First-principles data

hexagonal MgNaSb (#186); r2SCAN meta-GGA; ρ_calc 3.63 g/cm3; cohesive energy 2.38 eV/atom
CuBe (Pm-3m); GGA-PBE; ρ_calc 6.16 g/cm3; formation energy ΔE_cp relative to the most competing phases 3 meV per atom; cohesive energy 3.73 eV/atom; electronic density of states at the Fermi level N(E_F) 0.25 per eV per atom
cubic ZnRh2Fe (#225); r2SCAN meta-GGA; ρ_calc 10.24 g/cm3; formation energy ΔE_cp relative to the most competing phases -27 meV per atom; cohesive energy 4.65 eV/atom; electronic density of states at the Fermi level N(E_F) 0.37 per eV per atom
triclinic Hg4BClF3 (#1); r2SCAN+rVV10; ρ_calc 8.03 g/cm3; cohesive energy 2.93 eV/atom; electronic density of states at the Fermi level N(E_F) 0.084 per eV per atom